LaInOSe2 (P4/nmm), (100) surface, 6.1 Å film; HSE06 hybrid DFT; calculated VBM–CBM gap: 1.71 eV
Ag3MnS4 (#121); HSE06 hybrid DFT; net magnetic moment μ: 0.25 μ_B/atom
cubic Rb3Bi (Fm-3m); AM05 (remark: doubtful: the gap is so narrow that the bands may be crossed or inverted); calculated VBM–CBM gap: 0.02 eV
(110) GaInLaY surface (#216), thickness t = 10.5 Å; HSE06 hybrid DFT; workfunction: 3.21 eV